Calculated properties

HCl on α-cristobalite SiO₂(101) with 4.9 OCH₃/nm², coverage 0.61 per nm², intact / RPBE-D3//r2SCAN+rVV10 (remark: not checked against measurements) / E_ads (negative for stable adsorption): -0.34 eV